First-principles data

r2SCAN+rVV10 predicts that one O₂ molecule on free-standing monolayer 1H-MoS₂, one-ring hole (three Mo plus three S columns) (dissociated and chemisorbed) (remark: one such state, which may not be the lowest) has a center-of-mass distance from the midplane of the sheet of 0.00 Å, an in-plane radial distance r of the center of mass from the defect center of 0.99 Å, a Bader charge of the molecule's atoms together of -1.55 e, a shortest interatomic distance between the molecule's oxygen and the sheet's molybdenum of 1.71 Å, a O-O distance between the molecule's formerly bonded atoms of 3.297 Å and a maximum atomic displacement in the sheet of 0.17 Å.
r2SCAN+rVV10 gives one CH₄ molecule on free-standing graphene with a hexagonal pore made by removing one C6 ring (in its physisorption well) (remark: the molecule can also react with the sheet) a center-of-mass distance from the midplane of the sheet of 2.33 Å, an in-plane radial distance r of the center of mass from the defect center of 0.00 Å, a Bader net charge Q_mol on the molecule of -0.01 e, a shortest interatomic distance between the molecule's hydrogen and the sheet's carbon of 3.17 Å, a longest of the molecule's C-H bond lengths of 1.091 Å and a maximum atomic displacement in the sheet of 0.01 Å.